- trigonal Li2ZrF6 (10-11)/hexagonal MoTe2 (0001) stack: r2SCAN+rVV10 work of separation 0.187 J/m², shortest distance across 3.11 Å, interface dipole -0.0662 eV
- rhombohedral PdCoO2 (0001)/orthorhombic NiSi (111) stack: r2SCAN+rVV10 work of separation 5.15 J/m², shortest distance across 2.21 Å, contact potential -0.334 eV
- cubic LaSn3 (100)/rosiaite-type PbSb2O6 (10-12) stack: r2SCAN+rVV10 (remark: this method failed a lab check: work of separation) work of separation 2.12 J/m²
- Ca3AlAs3 (#62): HSE06 with spin-orbit coupling where it matters, averaged at 300 K, over all directions mean hole mass in HSE06 0.60 mₑ